Simulation summary

trigonal Cs2KSb2Br9 (No. 164) by r²SCAN+rVV10 => magnetic moment 0.00 μB/atom
cubic Pr3CdN (No. 221) by r²SCAN (remark: 4f moments left out) => magnetic moment 0.00 μB/atom
monoclinic Tl7AgS8O24F8 (No. 8) by HSE => magnetic moment 0.00 μB/atom
orthorhombic Ba7SnNb16O48 (No. 42) by r²SCANh => magnetic moment 0.00 μB/atom